First-principles data

According to DFT-r2SCAN, Ga4AlBSb6 (P3m1) has a ρ_calc of 5.335 g/cm3, a mean NN distance of 2.560 Å, a cell length a of 4.248 Å, a cell length c of 20.86 Å and an avg. 1NN shell distance (Sb site) of 2.602 Å.
At the DFT-r2SCAN level, AgInRuH6 (P312) shows a ρ_calc of 6.054 g/cm3, a mean NN distance of 1.789 Å, a cell length a of 4.683 Å, a cell length c of 4.764 Å and an average of the 6 shortest interatomic distances from the Ag site of 2.034 Å.
At the DFT-r2SCAN level, Mg₄SiGeO₈ (P3m1, No. 156) shows a ρ_calc of 3.630 g/cm3, a mean NN distance of 1.802 Å, a cell length a of 5.955 Å, a cell length c of 4.856 Å, a mean nearest-neighbour (NN) distance of silicon for a coordination number of 4 of 1.648 Å and a mean nearest-neighbour (NN) distance of germanium for a coordination number of 4 of 1.769 Å.
According to DFT-HSE06, Al₄CO₄ (I-4, No. 82) has a ρ_calc of 2.904 g/cm3, a mean NN distance of 1.815 Å, a cell length a of 6.854 Å, a cell length c of 4.478 Å and an average of the 4 shortest interatomic distances from the Al site of 1.843 Å.
According to DFT-r2SCAN, TiVTa2O8 (Imm2) has a ρ_calc of 7.295 g/cm3, a mean NN distance of 1.976 Å, a cell length a of 6.652 Å, a unit-cell parameter b of 6.655 Å, a cell length c of 6.055 Å and a mean nearest-neighbour (NN) distance of titanium for a coordination number of 6 of 1.996 Å.
At the DFT-r2SCAN level, Si₆CSn₃Ge₂ (C2, No. 5) shows a ρ_calc of 4.358 g/cm3, a mean NN distance of 2.268 Å, a cell length a of 12.51 Å, a unit-cell parameter b of 5.548 Å, a cell length c of 7.919 Å and a β (conventional cell) of 109.0 degrees.
According to DFT-HSE06, IrPS (P213) has a ρ_calc of 9.461 g/cm3, a mean NN distance of 2.220 Å, a cell length a of 5.638 Å and a mean nearest-neighbour (NN) distance of sulfur for a coordination number of 4 of 2.335 Å. Experimentally, IrPS (pyrite type) has a density of 9.4 g/cm³ (298 K, X-ray density).
At the DFT-PBEsol level, half-Heusler YNiSb ((001) plane strained biaxially by -3.6%) shows a ρ_calc of 7.664 g/cm3, a mean NN distance of 2.668 Å, a distance from yttrium to the closest atom in its first coordination shell of 2.668 Å, a longest Y bond length in the first coordination shell of 2.668 Å and a perpendicular strain ε_⊥ along the (001) normal of 1.891 %.
According to DFT-PBEsol, Pb2SiGe2 (Cm) has a ρ_calc of 6.857 g/cm3, a mean NN distance of 2.534 Å, a cell length a of 22.58 Å, a unit-cell parameter b of 4.217 Å, a cell length c of 6.200 Å and a β (conventional cell) of 105.4 degrees.
At the DFT-r2SCAN level, Sr₂PoS (P4/mmm, No. 123) shows a ρ_calc of 5.037 g/cm3, a mean NN distance of 3.249 Å, a mean nearest-neighbour (NN) distance of polonium for a coordination number of 6 of 3.249 Å and a mean nearest-neighbour (NN) distance of sulfur for a coordination number of 6 of 3.249 Å.
At the DFT-r2SCAN level, SrRhFeB₂ (I-4m2, No. 119) (remark: doubtful: a missing or small moment may come from starting with too little spin, or none) shows a ρ_calc of 5.835 g/cm3, a mean NN distance of 2.274 Å, a cell length a of 3.811 Å, a cell length c of 10.50 Å and an average of the 4 shortest interatomic distances from the Rh site of 2.031 Å.
According to DFT-r2SCAN, YCu₂GeP (I4mm, No. 107) has a ρ_calc of 6.661 g/cm3, a mean NN distance of 2.508 Å, a cell length a of 3.979 Å, a cell length c of 10.07 Å and an average of the 4 shortest interatomic distances from the Cu site of 2.390 Å.
At the DFT-r2SCAN level, AlGa₄P₄Sb (R3m, No. 160) shows a ρ_calc of 4.181 g/cm3, a mean NN distance of 2.384 Å, a cell length a of 3.951 Å, a cell length c of 48.60 Å and an average of the 4 shortest interatomic distances from the Al site of 2.464 Å.
At the DFT-HSE06 level, SrCaAuSb (F-43m, No. 216) (under uniaxial strain of -0.75% in the [100] direction) shows a ρ_calc of 6.476 g/cm3, a mean NN distance of 3.321 Å, a distance from antimony to the closest atom in its first coordination shell of 3.325 Å, a longest Sb bond length in the first coordination shell of 3.350 Å and an average transverse strain of 0.222 %.
According to r2SCAN+D3(BJ), Sb₃AsO₄F₄ (P1, No. 1) has a ρ_calc of 4.727 g/cm3, a cell length a of 5.277 Å and a unit-cell parameter b of 6.457 Å.
According to DFT-r2SCAN, YNi₃Al₂ (Cmmm, No. 65) has a ρ_calc of 6.003 g/cm3, a mean NN distance of 2.535 Å, a cell length a of 5.150 Å, a unit-cell parameter b of 8.511 Å, a cell length c of 4.026 Å and an average of the 8 shortest interatomic distances from the Al site of 2.510 Å.
At the DFT-PBEsol level, Sc2O2ClBr (P4mm) shows a ρ_calc of 3.801 g/cm3, a mean NN distance of 2.360 Å, a cell length a of 3.555 Å, a cell length c of 8.203 Å and an average of the 4 shortest interatomic distances from the Sc site of 2.063 Å.
At the DFT-r2SCAN level, Mg₄PbSiO₈ (P3m1, No. 156) shows a ρ_calc of 4.740 g/cm3, a mean NN distance of 1.888 Å, a cell length a of 6.053 Å, a cell length c of 5.084 Å and an average of the 4 shortest interatomic distances from the Pb site of 2.048 Å.
According to DFT-r2SCAN, Sr₂ZnHg₃Al₄ (Amm2, No. 38) has a ρ_calc of 6.962 g/cm3, a mean NN distance of 2.769 Å, a cell length a of 6.227 Å, a unit-cell parameter b of 6.168 Å, a cell length c of 11.80 Å and a mean nearest-neighbour (NN) distance of zinc for a coordination number of 5 of 2.589 Å.
According to DFT-r2SCAN, L12 CrNi₃ (under uniaxial strain of -2% in the [001] direction) has a ρ_calc of 8.663 g/cm3, a mean NN distance of 2.480 Å, a distance from chromium to the closest atom in its first coordination shell of 2.480 Å, a longest Cr bond length in the first coordination shell of 2.514 Å and an average transverse strain of 0.797 %.
According to DFT-r2SCAN, ordered Mg₀.₅Cd₀.₅Y (P4mm, No. 99) has a ρ_calc of 4.813 g/cm3, a mean NN distance of 3.188 Å, a cell length a of 3.459 Å, a cell length c of 9.072 Å and an average of the 13 shortest interatomic distances from the Cd site of 3.323 Å.
At the DFT-r2SCAN level, TiB₃N₄ (Pm, No. 6) shows a ρ_calc of 3.646 g/cm3, a mean NN distance of 1.544 Å, a cell length a of 4.396 Å, a unit-cell parameter b of 2.585 Å, a cell length c of 5.464 Å and a β (conventional cell) of 91.05 degrees.
At the DFT-r2SCAN level, VRuAgAu (Pmmm, No. 47) (remark: doubtful) shows a ρ_calc of 12.25 g/cm3, a mean NN distance of 2.691 Å, a cell length a of 3.772 Å, a unit-cell parameter b of 3.839 Å, a cell length c of 4.278 Å and an average of the 12 shortest interatomic distances from the Ag site of 2.806 Å.
At the DFT-r2SCAN level, CdTiBr₆ (R-3, No. 148) shows a ρ_calc of 4.690 g/cm3, a mean NN distance of 2.552 Å, a cell length a of 6.601 Å, a cell length c of 18.00 Å and an average of the 6 shortest interatomic distances from the Ti site of 2.518 Å.